Simulation summary

Q: What does r2SCAN meta-GGA give for RuZn$_7$ (No. 225)?
A: The real part of the dielectric function at 633 nm is 15 and the ε$_2$ at 633 nm is 29.

Task: estimate the r2SCAN meta-GGA result for Zr$_3$As$_2$P (No. 71).
Answer: real part of the dielectric function at 633 nm 1.8 and ε$_2$ at 633 nm 11

Q: What does r2SCAN meta-GGA give for Ba$_2$SrSi$_6$ (No. 191)?
A: The real part of the dielectric function at 633 nm is -5.0 and the ε$_2$ at 633 nm is 4.5.

Task: estimate the r2SCAN meta-GGA result for V$_3$Mn$_4$Al (No. 47).
Answer: real part of the dielectric function at 633 nm 6.4 and ε$_2$ at 633 nm 23

Task: estimate the r2SCAN meta-GGA result for BaMgGaGe$_2$ (No. 119).
Answer: real part of the dielectric function at 633 nm 13 and ε$_2$ at 633 nm 18

Task: estimate the r2SCAN meta-GGA result for WMnAl$_2$ (No. 99).
Answer: real part of the dielectric function at 633 nm 22 and ε$_2$ at 633 nm 25

Q: What does r2SCAN meta-GGA give for Ca2Ni4GeSb3 (P-4m2)?
A: The real part of the dielectric function at 633 nm is -3.6 and the ε$_2$ at 633 nm is 9.5.

Task: estimate the r2SCAN meta-GGA result for LaScNi2Sn2 (P-3m1).
Answer: real part of the dielectric function at 633 nm 4.8 and ε$_2$ at 633 nm 12

Q: What does r2SCAN meta-GGA give for La$_2$RuIr$_3$Ga$_4$ (No. 115)?
A: The real part of the dielectric function at 633 nm is -1.0 and the ε$_2$ at 633 nm is 24.

Q: What does r2SCAN meta-GGA give for Nb$_2$Be$_{17}$ (No. 166)?
A: The real part of the dielectric function at 633 nm is 2.0 and the ε$_2$ at 633 nm is 19.

Task: estimate the r2SCAN+rVV10 result for Y$_8$Ge$_3$Se$_3$S (No. 166).
Answer: real part of the dielectric function at 633 nm 4.6 and ε$_2$ at 633 nm 11

Task: estimate the r2SCAN meta-GGA result for ScZrZn$_4$ (No. 216).
Answer: real part of the dielectric function at 633 nm -8.7 and ε$_2$ at 633 nm 15

Task: estimate the r2SCAN+rVV10 result for La$_4$Bi$_2$SbAs (No. 10).
Answer: real part of the dielectric function at 633 nm 8.3 and ε$_2$ at 633 nm 8.4

Q: What does r2SCAN meta-GGA give for Ti$_4$Fe$_3$Co$_2$ (No. 164)?
A: The real part of the dielectric function at 633 nm is 5.5 and the ε$_2$ at 633 nm is 21.

Q: What does r2SCAN meta-GGA give for Sc3Mg2Al (P4/mmm)?
A: The real part of the dielectric function at 633 nm is -3.8 and the ε$_2$ at 633 nm is 19.

Q: What does r2SCAN meta-GGA give for CaMg4Ga (Pmma)?
A: The real part of the dielectric function at 633 nm is -20 and the ε$_2$ at 633 nm is 26.